Simulation summary

Compound & Case & Method & Remark & Maximum total electron-impact ionization cross section [Å²] & Electron energy at which the ionization cross section peaks [eV] \\
\hline
gaseous SiMe2(OH) & name: hydroxodimethylsilicon & binary-encounter-Bethe (BEB) theory on Hartree-Fock orbitals with an ωB97M-V threshold & not checked against measurements & 10.8 & 74 \\